Compound & Space group & Case & Functional & Holes' deformation potential [eV] \\
\hline
AgCuO$_{2}$ & I4$_{1}$/a, tetragonal & temperature: 600, bands: hse06, carriers: holes, doping: 19 & strained cells' levels (r²SCAN, without spin-orbit coupling) & 3.6 \\